Simulation summary

| Compound | Symmetry | Functional | Remark | Result |
|---|---|---|---|---|
| orthorhombic SrCaAgGa | Amm2 | DFT (r2SCAN) | - | avg. Bader charge (Sr) 1.29 e; avg. Bader charge (Ca) 1.31 e; avg. Bader charge (Ag) -1.34 e; avg. Bader charge (Ga) -1.27 e |
| rhombohedral Fe3Cm(BO3)4 | R32 | r²SCAN+U | - | V_zz at the Fe nucleus -1.50 ×10²¹ V/m²; Fe quadrupolar asymmetry parameter η_Q 0.14 |
| monoclinic TlSmSiSe4 | P2_1/m | hybrid DFT (HSE06) | 4f levels left out | calculated minimum vertical gap between the valence and conduction bands 2.57 eV; calculated E_gap with SO coupling 2.44 eV; calculated minimum direct band gap with spin-orbit coupling 2.45 eV |
| tetragonal SrCo2P4 | I4/mmm | DFT (r2SCAN) | - | ρλ product along the least favorable axis 16.7 ×10⁻¹⁶ Ω m²; transport spin polarisation 9 % |